Si(100)-(2×1):Cl with one Cl per dimer atom, reaction Cl* + GeH4 → H* + GeH3Cl, supercell area 1.18 nm², p_gas = 10 Pa / transition-state theory on HSE06-D3(BJ)//r2SCAN+rVV10 (remark: r2SCAN+rVV10 missed its lab check on sticking probabilities) / log10 of the net rate per site in s⁻¹, ignoring competing reactions (150 °C) -15.7 / log10 of the net rate per site in s⁻¹, ignoring competing reactions (250 °C) -12.4 / log10 of the net rate per site in s⁻¹, ignoring competing reactions (350 °C) -10.1 / log10 of the net rate per site in s⁻¹, ignoring competing reactions (450 °C) -8.4
molybdenum phosphide in P6̄m2, freestanding 4.93 nm thick membrane with (0001) surface orientation, made, atomic layers: 31, termination: Mo on both faces / PBEsol on rescaled r2SCAN geometries (remark: this method missed its lab check on elements' work functions) / work function 4.17 eV